Computed values

cubic PtSbV6 (Pm-3, cubic) by DFT (r2SCAN) => antimony 5p occupation number per atom 3.7, occupied Sb 5p band center relative to the Fermi level -4.72 eV
monoclinic BeCaF5K (C2/c, monoclinic) by DFT (r2SCAN) => potassium 3p occupation number per atom 6.0, occupied K 3p band centre relative to the VBM -9.16 eV, fluorine 2p occupation number per atom 5.7, occupied F 2p band centre relative to the VBM -1.05 eV
triclinic C24H30S2Se4 (P-1, triclinic) by r2SCAN+rVV10 => sulfur 3p occupation number per atom 3.9, occupied S 3p band centre relative to the VBM -4.98 eV
rhombohedral KLaPo2 (R-3m, rhombohedral) by r2SCAN+rVV10 => potassium 3p occupation number per atom 6.0, occupied K 3p band centre relative to the VBM -13.76 eV, lanthanum 5d occupation number per atom 1.8, occupied La 5d band centre relative to the VBM -1.74 eV, lanthanum 4f occupation number per atom 0.2, occupied La 4f band centre relative to the VBM -0.73 eV
trigonal Al4La3Si6 (P-3m1, trigonal) by DFT (r2SCAN) => lanthanum 5d occupation number per atom 2.2, occupied La 5d band center relative to the Fermi level -2.65 eV, lanthanum 4f occupation number per atom 0.2, occupied La 4f band center relative to the Fermi level -1.84 eV, aluminum 3p occupation number per atom 1.9, occupied Al 3p band center relative to the Fermi level -4.72 eV
rhombohedral At2Ce2Sn (R-3m, rhombohedral) by r2SCAN+rVV10 => tin 5p occupation number per atom 3.1, occupied Sn 5p band centre relative to the VBM -0.76 eV, astatine 6p occupation number per atom 5.2, occupied At 6p band centre relative to the VBM -3.17 eV
triclinic C10H28Cl4N4O4 (P-1, triclinic) by r2SCAN+rVV10 => nitrogen 2p occupation number per atom 3.3, occupied N 2p band centre relative to the VBM -7.76 eV, chlorine 3p occupation number per atom 5.7, occupied Cl 3p band centre relative to the VBM -0.47 eV
C10H14Cl2N8O3 (P-1) by r2SCAN+rVV10 => carbon 2p occupation number per atom 2.3, occupied C 2p band centre relative to the VBM -5.62 eV, hydrogen 1s occupation number per atom 0.6, occupied H 1s band centre relative to the VBM -5.98 eV, oxygen 2p occupation number per atom 4.7, occupied O 2p band centre relative to the VBM -2.89 eV
monoclinic Br3Fr2Tl (C2/m, monoclinic) by r2SCAN+rVV10 => thallium 6s occupation number per atom 2.0, occupied Tl 6s band centre relative to the VBM -3.29 eV, thallium 6p occupation number per atom 0.8, bromine 4p occupation number per atom 5.6, occupied Br 4p band centre relative to the VBM -1.05 eV
Mg2InGa6 (Immm) by DFT (r2SCAN) => gallium 4p occupation number per atom 2.4, occupied Ga 4p band center relative to the Fermi level -3.40 eV
TiFeRuRh (F-43m) by DFT (r2SCAN) => rhodium 4d occupation number per atom 8.3, occupied Rh 4d band center relative to the Fermi level -3.42 eV
tetragonal PdPt6Zn (P4/mmm, tetragonal) by DFT (r2SCAN) => palladium 4d occupation number per atom 9.3, occupied Pd 4d band center relative to the Fermi level -2.79 eV, platinum 5d occupation number per atom 9.0, occupied Pt 5d band center relative to the Fermi level -3.37 eV, zinc 3d occupation number per atom 10, occupied Zn 3d band center relative to the Fermi level -7.26 eV
hexagonal Cu4Ge2Mg3 (P-62m, hexagonal) by DFT (r2SCAN) => copper 3d occupation number per atom 9.8, occupied Cu 3d band center relative to the Fermi level -3.16 eV, germanium 4s occupation number per atom 1.7, occupied Ge 4s band center relative to the Fermi level -8.69 eV, germanium 4p occupation number per atom 3.9, occupied Ge 4p band center relative to the Fermi level -3.00 eV
orthorhombic CuN2Zr4 (Cmcm, orthorhombic) by DFT (r2SCAN) => zirconium 4d occupation number per atom 2.8, occupied Zr 4d band center relative to the Fermi level -2.34 eV, copper 3d occupation number per atom 9.6, occupied Cu 3d band center relative to the Fermi level -3.51 eV, nitrogen 2p occupation number per atom 4.1, occupied N 2p band center relative to the Fermi level -4.73 eV
tetragonal La3Pd12Sn (P4/mmm, tetragonal) by DFT (r2SCAN) => tin 5s occupation number per atom 1.4, occupied Sn 5s band center relative to the Fermi level -7.67 eV, tin 5p occupation number per atom 2.3, occupied Sn 5p band center relative to the Fermi level -4.42 eV
cubic Br6K2Pd by r2SCAN+rVV10 => potassium 3p occupation number per atom 6.0, occupied K 3p band centre relative to the VBM -12.33 eV, palladium 4d occupation number per atom 8.5, occupied Pd 4d band centre relative to the VBM -3.63 eV, bromine 4p occupation number per atom 5.4, occupied Br 4p band centre relative to the VBM -1.68 eV
monoclinic F2Fe3H4KO12P3 (C2/c, monoclinic) by r2SCAN+U => phosphorus 3p occupation number per atom 1.1, occupied P 3p band centre relative to the VBM -7.22 eV, oxygen 2p occupation number per atom 5.1, occupied O 2p band centre relative to the VBM -5.02 eV, fluorine 2p occupation number per atom 5.7, occupied F 2p band centre relative to the VBM -5.32 eV
Pr2Co3Ge5 (Ibam) by DFT (r2SCAN) => praseodymium 5d occupation number per atom 2.4, occupied Pr 5d band center relative to the Fermi level -2.81 eV, cobalt 3d occupation number per atom 8.0, occupied Co 3d band center relative to the Fermi level -1.58 eV, germanium 4s occupation number per atom 1.4, occupied Ge 4s band center relative to the Fermi level -8.77 eV
orthorhombic C4H6MnO6 (P2_12_12_1, orthorhombic) by r2SCAN+U+rVV10 => manganese 3d occupation number per atom 5.2, occupied Mn 3d band centre relative to the VBM -1.95 eV, hydrogen 1s occupation number per atom 0.5, occupied H 1s band centre relative to the VBM -6.62 eV, carbon 2p occupation number per atom 2.2, occupied C 2p band centre relative to the VBM -6.16 eV
rhombohedral BPd6SnSr2 (R-3m, rhombohedral) by DFT (r2SCAN) => palladium 4d occupation number per atom 9.4, occupied Pd 4d band center relative to the Fermi level -3.00 eV, tin 5s occupation number per atom 1.4, occupied Sn 5s band center relative to the Fermi level -8.01 eV, tin 5p occupation number per atom 3.1, occupied Sn 5p band center relative to the Fermi level -2.89 eV
triclinic C26H20N2O4S4 (P-1, triclinic) by r2SCAN+rVV10 => nitrogen 2p occupation number per atom 3.0, occupied N 2p band centre relative to the VBM -5.32 eV, sulfur 3p occupation number per atom 3.7, occupied S 3p band centre relative to the VBM -4.39 eV
triclinic Au6Cu2Pd3 (P-1, triclinic) by DFT (r2SCAN) => palladium 4d occupation number per atom 9.5, occupied Pd 4d band center relative to the Fermi level -2.27 eV, copper 3d occupation number per atom 9.8, occupied Cu 3d band center relative to the Fermi level -2.17 eV, gold 5d occupation number per atom 9.7, occupied Au 5d band center relative to the Fermi level -4.35 eV
orthorhombic Al3Hf2Ir2NiSc (Amm2, orthorhombic) by DFT (r2SCAN) => iridium 5d occupation number per atom 8.0, occupied Ir 5d band center relative to the Fermi level -3.20 eV, aluminum 3p occupation number per atom 2.4, occupied Al 3p band center relative to the Fermi level -3.18 eV
BaCuTiSe3 (Cmcm) by DFT (r2SCAN) => selenium 4p occupation number per atom 5.0, occupied Se 4p band centre relative to the VBM -3.35 eV
Mn2Pt5Sn (Pbam) by DFT (r2SCAN) => manganese 3d occupation number per atom 5.5, occupied Mn 3d band center relative to the Fermi level -3.17 eV, platinum 5d occupation number per atom 9.1, occupied Pt 5d band center relative to the Fermi level -3.59 eV, tin 5s occupation number per atom 1.4, occupied Sn 5s band center relative to the Fermi level -9.00 eV
tetragonal InSn2Sr2 (P4/mnc, tetragonal) by DFT (r2SCAN) => indium 5s occupation number per atom 1.4, occupied In 5s band center relative to the Fermi level -5.39 eV, indium 5p occupation number per atom 2.3, occupied In 5p band center relative to the Fermi level -2.48 eV, tin 5s occupation number per atom 1.6, occupied Sn 5s band center relative to the Fermi level -7.26 eV
monoclinic CoLaO6PbSb (Pc, monoclinic) by r2SCAN+U => lead 6s occupation number per atom 1.9, occupied Pb 6s band centre relative to the VBM -5.62 eV, lead 6p occupation number per atom 0.9, occupied Pb 6p band centre relative to the VBM -3.48 eV, lanthanum 5d occupation number per atom 1.1, occupied La 5d band centre relative to the VBM -3.38 eV
trigonal MnTe6Ti2 (P-3m1, trigonal) by r2SCAN+rVV10 => manganese 3d occupation number per atom 5.5, occupied Mn 3d band center relative to the Fermi level -3.61 eV, titanium 3d occupation number per atom 2.8, occupied Ti 3d band center relative to the Fermi level -2.39 eV, tellurium 5s occupation number per atom 1.9, occupied Te 5s band center relative to the Fermi level -11.32 eV
monoclinic AgCl6FeK2 (P2_1/c, monoclinic) by r2SCAN+U+rVV10 => chlorine 3p occupation number per atom 5.6, occupied Cl 3p band centre relative to the VBM -2.54 eV
AgCdGaF6 (P-31c) by DFT (r2SCAN) => gallium 4p occupation number per atom 0.5, occupied Ga 4p band centre relative to the VBM -5.23 eV, fluorine 2p occupation number per atom 5.6, occupied F 2p band centre relative to the VBM -4.05 eV
Fr2K3H5 (C2/m) by r2SCAN+rVV10 => potassium 3p occupation number per atom 6.0, occupied K 3p band centre relative to the VBM -13.19 eV, hydrogen 1s occupation number per atom 1.6, occupied H 1s band centre relative to the VBM -0.55 eV
tetragonal Au6In2Mn (P4_2/mnm, tetragonal) by DFT (r2SCAN) => indium 5p occupation number per atom 2.6, occupied In 5p band center relative to the Fermi level -4.23 eV